Calculated properties

Calculations on thermal ALD of Mo on Mo(110) using Mo(N(CH3)2)4 and N2H4 (doses: 10 Pa for 2 s then 100 Pa for 10 s, with 5 s purges) with a mean-field microkinetic model on r2SCAN+rVV10//rev-vdW-DF2 (worse than guessing on published processes) (remark: this model missed its lab check; the model has no sink for the precursor's carbon, so any that stays limits growth; saturation is unsure, as dense layers rebuild the surface; no growth of Mo, with solid C favoured; that may be false, as this functional puts deposition too far uphill; not yet steady) yield a net GPC (Mo, 100 °C) of 0.00 atoms/nm².